Calculations on KV3O6(SeO3)2 (P63) with r²SCAN shifted to the HSE06 gap yield a real part of the refractive index at 589 nm with the electric field perpendicular to c of 2.26 and an index of refraction along c at a wavelength of 589 nm of 1.96.
Calculations on Ba2Ti3Nb4O18 (P21/c) with r²SCAN shifted to the HSE06 gap yield a n(589 nm) at 42° from the a axis of 2.23, a RI at 589 nm (20° from the c axis) of 2.25 and a refractive index at 589 nm for light polarized along b of 2.28.
Calculations on LiGaW2O8 (P2/c) with r²SCAN shifted to the HSE06 gap yield a refractive index at 589 nm for light polarized along b of 2.16, a n(589 nm) at 10° from the a axis of 2.21 and a 589 nm index of refraction with vibration direction nearly normal to (001) of 2.26.
With r²SCAN+rVV10 shifted to the HSE06 gap, we obtain for C10H18Al2N2O12 (C2) a RI at 589 nm (35° from the c axis) of 1.60, a refractive index at 589 nm for light polarized along b of 1.62 and a n(589 nm) at 12° from the a axis of 1.63.
With r²SCAN shifted to the HSE06 gap, we obtain for Hf2Ni2InSb (I-42d) a real part of the refractive index at 589 nm with the electric field perpendicular to c of 4.32 and an index of refraction along c at a wavelength of 589 nm of 4.54.
Calculations on MgTiNi2Bi2 (I-42d) with r²SCAN shifted to the HSE06 gap + spin-orbit coupling yield a real part of the refractive index at 589 nm with the electric field perpendicular to c of 4.07 and an index of refraction along c at a wavelength of 589 nm of 4.24.
Calculations on monoclinic ZrO2 (P21/c) with r²SCAN shifted to the HSE06 gap yield a RI at 589 nm (9° from the c axis) of 2.10, a refractive index at 589 nm for light polarized along b of 2.18 and an index of refraction at 589 nm approximately perpendicular to the bc-plane of 2.19. Experimentally, ZrO2 (P21/c) has a refractive index of 2.15 (monoclinic).
With r²SCAN shifted to the HSE06 gap, we obtain for Gd3ScO6 (R-3) a real part of the refractive index at 589 nm with the electric field perpendicular to c of 2.00 and an index of refraction along c at a wavelength of 589 nm of 1.98.
With r²SCAN+rVV10 shifted to the HSE06 gap, we obtain for RbKGeSeS2 (C2/m) a refractive index at 589 nm for light polarized along b of 1.96, a RI at 589 nm (23° from the c axis) of 2.09 and a n(589 nm) at 14° from the a axis of 2.13.
With r²SCAN+rVV10 shifted to the HSE06 gap, we obtain for ordered Cs0.5Rb0.5SeH (I4/m) a real part of the refractive index at 589 nm with the electric field perpendicular to c of 2.04 and an index of refraction along c at a wavelength of 589 nm of 1.91.
Calculations on FrK2Au3Sb2 (R-3m) with r²SCAN+rVV10 shifted to the HSE06 gap yield a real part of the refractive index at 589 nm with the electric field perpendicular to c of 4.42 and an index of refraction along c at a wavelength of 589 nm of 4.65.
With r²SCAN+rVV10 shifted to the HSE06 gap, we obtain for ordered Rb1.5K0.5AuBi (Pm) a n(589 nm) at 34° from the a axis of 3.17, a refractive index at 589 nm for light polarized along b of 4.64 and a RI at 589 nm (52° from the c axis) of 5.07.